Calculated properties

PbTl₂Pt₃Ca₃ (space group Amm2, orthorhombic) by r2SCAN meta-GGA → density of electronic states at εF 0.40 per eV per atom
jervisite (ScNaSi₂O₆) by r2SCAN meta-GGA → E(VB) − E(VB−1) 0.13 eV